Simulation summary

Ga2Ge2O7 (001) [C2/c], 9.3 Å thick by LDA → conduction band minimum below the vacuum level 4.98 eV
BiSbSeTe2 [R3m], isolated sheet, thickness 1 layer by r²SCAN (remark: doubtful) → conduction band minimum below the vacuum level 4.23 eV
CaF2 [Fm-3m], (111) surface, 9.6 Å film by WC → conduction band minimum below the vacuum level 1.40 eV
AlN, sheet by WC → conduction band minimum below the vacuum level 2.43 eV
GeSiO4 [Cc], (010) surface, 13.3 Å film by HSE06@PBE → conduction band minimum below the vacuum level 4.94 eV
VCrBr3Cl3, sheet by PBE (remark: doubtful) → conduction band minimum below the vacuum level 5.49 eV
LiNaCl2 (11-20) [R-3m], 9.4 Å thick by PBE+D3(BJ) → conduction band minimum below the vacuum level 1.79 eV
NbSiC2 (11-20) [R3m], 6.4 Å thick by PBEsol → conduction band minimum below the vacuum level 4.11 eV
Bi2Te3 [R-3m], isolated sheet, 2-layer-thick film by PBE0@PBE → conduction band minimum below the vacuum level 4.05 eV [lab value: Bi2Te3 (R-3m): electron affinity = 5.2 eV]
wurtzite AlP (10-10) [P6_3mc], 10.0 Å thick by LDA → conduction band minimum below the vacuum level 4.13 eV
MoWS4 [Pmmn], isolated sheet, 2-layer-thick film by LDA → conduction band minimum below the vacuum level 4.41 eV
wurtzite MgS (10-10), 13.9 Å thick by r²SCAN → conduction band minimum below the vacuum level 2.72 eV
CaAl2PbSi [P3m1], (11-20) surface, 4.3 Å film by revPBE → conduction band minimum below the vacuum level 3.13 eV
zincblende CdSe (110) [F-43m], 8.8 Å thick by PBE → conduction band minimum below the vacuum level 4.37 eV [lab value: CdSe (hexagonal, P63mc): electron affinity = 4.95 eV]
Zn2Mg3O5 (100) [C2/m], 17.1 Å thick by LDA → conduction band minimum below the vacuum level 4.19 eV
MgLiAs (100) [P4/nmm], 11.8 Å thick by r²SCAN → conduction band minimum below the vacuum level 3.60 eV
Ga6Se3Te2S, sheet by PBEsol (remark: doubtful) → conduction band minimum below the vacuum level 3.86 eV
zincblende SiC (110), hydrogen-terminated film, 7.7 Å thick by HSE06@PBE → conduction band minimum below the vacuum level 2.72 eV
BiAlO3 (11-20) [R-3], 7.6 Å thick by PBEsol → conduction band minimum below the vacuum level 3.35 eV
InScYN3, (110) surface slab, around 10 Å in thickness by HSE06 → conduction band minimum below the vacuum level 2.69 eV
Rb3BrI2 (110) [P4/mmm], 9.1 Å thick by RPBE+D3 → conduction band minimum below the vacuum level 1.54 eV
HfO2 [P-3m1], isolated sheet, 3-layer-thick film by PBE+D3(BJ) → conduction band minimum below the vacuum level 3.16 eV [lab value: HfO2 (phase not stated): electron affinity = 2.7 eV]
HgK4P2 (11-20) [R-3m], 11.2 Å thick by PBEsol → conduction band minimum below the vacuum level 2.06 eV
AlBAs2 (11-20) [R3m], 9.3 Å thick by PBE → conduction band minimum below the vacuum level 4.48 eV
12R-PbI2 [R-3m], sheet, 2 layers by LDA → conduction band minimum below the vacuum level 4.18 eV
SnGe (11-20) [P3m1], hydrogen-terminated film, 6.5 Å thick by PBE → conduction band minimum below the vacuum level 3.55 eV
paratellurite (TeO2), (001) surface, 9.3 Å thick by PBE+D3 → conduction band minimum below the vacuum level 2.74 eV
Cd2SeTe [R3m], (11-20) surface, 6.7 Å film by LDA → conduction band minimum below the vacuum level 4.09 eV
NaHS (001) [P2_1/m], 11.6 Å thick by r²SCAN → conduction band minimum below the vacuum level 1.50 eV
rocksalt RbH (110), 12.6 Å thick by PBE+D4 → conduction band minimum below the vacuum level 0.75 eV
MgCd4Se2Te3 [I-4m2], (100) surface, 6.7 Å film by vdW-DF → conduction band minimum below the vacuum level 3.63 eV
InTaS2Se2 [Pm], sheet, 1 layer by r²SCAN+rVV10 (remark: doubtful) → conduction band minimum below the vacuum level 5.43 eV